hexagonal silicon disulfide (SiS2) (space group P6222, #180) | PBEsol | CBM effective mass: 0.31 m_e
Al3PAs2 (space group Imm2), -0.5% uniaxial strain along [010] | PBE+D3 (remark: doubtful) | CBM effective mass: 0.32 m_e
trigonal ordered Hg0.25Zn0.75S (space group P3m1, #156), ε_biax = -0.75% in the (0001) plane | mBJ | CBM effective mass: 0.28 m_e
tetragonal magnesium metatitanate (MgTiO3) (space group P4mm, #99) | r2SCAN+D3(BJ) (remark: doubtful) | CBM effective mass: 1.02 m_e